Formula, Space group, System, Functional, Result
scheelite-type barium tungstate, -, "Re at the W position, 1-in-4 replacement", DD-RSH-CAM, calculated gap between filled and empty levels 3.859 eV; net spin moment of the cell 1 μB; largest spin moment on one atom 0.739 μB
ReMoS₄, C2/m, "sheet, 2 monolayers", HSE06+D3(BJ), density of states within about 0.2 eV of the Fermi level 0.146 states/eV per atom
VMnInF₆(112̄0), P312, d_slab = 5.5 Å, r²SCAN+rVV10, largest spin moment on one atom 4.295 μB
InSc₂S(112̄0), R3̄m, d_slab = 5.3 Å, DFT (r2SCAN), mean distance to the nearest neighbour 2.635 Å; distance between the film's outermost nuclei 3.931 Å; shortest distance between two atoms 2.479 Å
HfK₂PoO₆, Fm3̄m, "neutral K-site vacancy, 30-atom simulation cell, with respect to the elemental phases", PET-MAD-S 1.6 (machine-learned potential), formation energy 5.06 eV
Ga₆Se₅S, Cm, -, HISS, calculated band gap 2.27 eV
ZnFe₄Hf₅(110), P4/mmm, d_slab = 8.8 Å, DFT (PBEsol), mean distance to the nearest neighbour 2.590 Å; distance between the film's outermost nuclei 6.739 Å; shortest distance between two atoms 2.474 Å
MnFe5Co6, Immm, "neutral B interstitial, 24-atom cell", r²SCAN-L, density of states within about 0.4 eV of the Fermi level 0.562 states/eV per atom; spin polarisation near the Fermi level -46.00 %; net spin moment of the cell 53.48 μB; largest spin moment on one atom 3.127 μB
Ga₄SrBaO₈, Imm2, "neutral Cu interstitial, 28-atom simulation cell, with respect to the elemental phases", r²SCAN+D3(BJ)-ATM, formation energy 3.02 eV
BiCaSrKO₅, Imm2, -, MACE-MPA-0 (machine-learned potential), highest zone-centre vibration of the computed cell 607.6 cm⁻¹
Ru₂B₃, P6₃/mmc, "Zr at the Ru position, 1-in-16 replacement", DFT (r2SCAN), substitution energy 1.18 eV
SnTi₃, Pm3̄m, "Au at the Sn position, 1-in-8 replacement", hybrid DFT (HSE06), density of states within about 0.4 eV of the Fermi level 0.913 states/eV per atom